DFT results

Calculations on trigonal SrPdPt<sub>2</sub>Ge<sub>2</sub> [P-3m1, no. 164] with r2SCAN yield a Sr 4d PDOS at E<sub>F</sub> (states/eV/Sr atom) of 0.33, a Pd 4d PDOS at E<sub>F</sub> (states/eV/Pd atom) of 0.31, a Pt 5d PDOS at E<sub>F</sub> (states/eV/Pt atom) of 0.30, a Ge 4s PDOS at E<sub>F</sub> (states/eV/Ge atom) of 0.047 and a Ge 4p PDOS at E<sub>F</sub> (states/eV/Ge atom) of 0.42.
Calculations on MgCo5MnO12 [P1] with r2SCAN+U+rVV10 yield a Mn local moment of 2.61 Bohr magnetons.
With r2SCAN+rVV10, we obtain for monoclinic K<sub>2</sub>ScPaSe<sub>4</sub> [P2/m, no. 10] a mean Bader charge on potassium atoms of 0.78 e, a mean Bader charge on scandium atoms of 1.74 e, a mean Bader charge on protactinium atoms of 1.94 e and a mean Bader charge on selenium atoms of -1.31 e.
With r2SCAN, we obtain for Sc2GeSb [Cmcm] a mean Bader charge on scandium atoms of 1.52 e, a mean Bader charge on germanium atoms of -1.43 e and a mean Bader charge on antimony atoms of -1.61 e.
With r2SCAN shifted to the HSE06 gap, we obtain for monoclinic Na<sub>5</sub>SiAs<sub>3</sub> [P2<sub>1</sub>/c, no. 14] a calculated onset–gap separation (E<sub>onset</sub> − E<sub>gap</sub>) of 0.12 eV, a direct absorption onset at α = 10 μm⁻¹ of 2.26 eV, a direct-transition absorption coefficient α(589 nm) of 5.5 per μm and a η<sub>max</sub> of an ideal 0.5 μm thick solar cell (direct transitions only) of 26.5 %.
With r2SCAN, we obtain for Li4Yb(BO3)2 [Pnnm] an interband part of Im ε(ω) at a photon energy of 0.5 eV of 0.40, an interband part of Im ε(ω) at a photon energy of 0.75 eV of 0.37, an interband part of Im ε(ω) at a photon energy of 1 eV of 0.51, an interband part of Im ε(ω) at a photon energy of 1.25 eV of 1.1, an interband part of Im ε(ω) at a photon energy of 1.5 eV of 0.66 and an interband part of Im ε(ω) at a photon energy of 2 eV of 1.1.
With HSE06, we obtain for C14H9BrN2O2 [P21] a calculated E<sub>g</sub>^dir of 3.87 eV and a calculated band gap with SOC of 3.81 eV.
With HSE06, we obtain for Mg3MoH6 [R-3] a calculated E<sub>gap</sub> of 1.77 eV.
Calculations on orthorhombic Fe<sub>2</sub>IrPt<sub>2</sub> [Immm, no. 71] with r2SCAN yield an occupation n_3d per Fe atom of 6.4, a band center ε_3d − E<sub>F</sub> of occupied Fe states of -3.79 eV, an occupation n_5d per Ir atom of 8.1, a band center ε_5d − E<sub>F</sub> of occupied Ir states of -3.25 eV, an occupation n_5d per Pt atom of 9.0 and a band center ε_5d − E<sub>F</sub> of occupied Pt states of -3.68 eV.
Calculations on tetragonal Ti<sub>3</sub>Si [I4/mmm, no. 139] with r2SCAN yield an interband part of Im ε(ω) at a photon energy of 0.5 eV of 71, an interband part of Im ε(ω) at a photon energy of 0.75 eV of 64, an interband part of Im ε(ω) at a photon energy of 1 eV of 44, an interband part of Im ε(ω) at a photon energy of 1.25 eV of 31, an interband part of Im ε(ω) at a photon energy of 1.5 eV of 23 and an interband part of Im ε(ω) at a photon energy of 2 eV of 20.
Calculations on Cs3MnF6 [I4/mmm] with r2SCAN+U yield an occupation n_5p per Cs atom of 6.0, an occupied Cs 5p band center relative to the valence band maximum of -7.51 eV, an occupation n_3d per Mn atom of 4.8, an occupied Mn 3d band center relative to the valence band maximum of -3.87 eV, an occupation n_2p per F atom of 5.7 and an occupied F 2p band center relative to the valence band maximum of -3.65 eV.
Calculations on monoclinic Rb<sub>2</sub>YPuSe<sub>4</sub> [P2/m, no. 10] with r2SCAN+rVV10 yield an effective electron mass in the b direction of 3.7 mₑ.